Task: estimate the HSE06 result for Gd on Si's site in 4H-SiC (P63mc) (on the 2a site with 4 C neighbours at a mean 1.88 Å, with the pure elements as reservoirs) (remark: the guest's 4f shell is frozen; not checked against measurements).
Answer: energy of defect formation with the Fermi level at the gap centre 4.00 eV, equilibrium charge state for a mid-gap Fermi level -1 e, energy of formation for net charge +1 with the electron chemical potential at the VBM 4.46 eV, energy of formation for net charge 0 with the electron chemical potential at the VBM 4.77 eV and energy of formation for net charge -1 with the electron chemical potential at the VBM 5.57 eV